DFT results

Within r2SCAN, Ge at the Cu(111)/β-Si3N4(0001) coincidence interface (preferred site, area per solute 0.50 nm², surface cell ratio 9:1, relative rotation 0°, residual Si3N4 strain -0.3% / -0.3%) (remark: an idealized interface, with no sites tried inside the Si3N4) is found to have a d_min(Ge-Cu) at the Ge solute of 2.50 angstrom, an atoms-in-molecules (AIM) charge of the Ge solute atom of -0.03 e and a Voronoi polyhedral volume of the Ge solute atom of 13.2 Å3.

Within r2SCAN, Ge at the Σ3 (111)[1-10] symmetric tilt grain boundary in fcc Cu (most stable site, one solute atom per 0.66 nm²) is found to have a d_min(Ge-Cu) at the Ge solute of 2.55 angstrom, an atoms-in-molecules (AIM) charge of the Ge solute atom of -0.04 e and a Voronoi polyhedral volume of the Ge solute atom of 11.7 Å3.